r²SCAN with a full core hole gives an O atom (neighbours Ga at 1.85 Å (which has 4 O), Zn at 1.92 Å (4 O), In at 2.14 Å (5 O), Zn at 2.42 Å (3 O); 2.54 Å from the defect) at an O vacancy (charge 0; the missing O was bonded to 1 Ga and 2 Zn; nearest metals Zn at 1.7 Å, Ga at 1.9 Å, Zn at 2.5 Å, Zn at 3.3 Å and Ga at 3.8 Å) in low-density amorphous InGaZnO₄ (5.53 g/cm³) (remark: such values missed their lab check; a learned potential made the glass; it may ionize in a larger cell) an O K-edge onset energy relative to that of the same atom in the defect-free cell of -0.05 eV and an O K-edge XAS spectral centroid relative to that of the same atom in the absence of the defect of -0.06 eV.